{"formula": "cyclo-C(CHCH)CCCHCH adsorbed on Ru(10-15)", "xc": "optB88-vdW//rev-vdW-DF2", "remark": "the same calculation in rev-vdW-DF2 missed its lab check", "formation energy relative to CH4(g) and H2(g) [eV]": 6.46}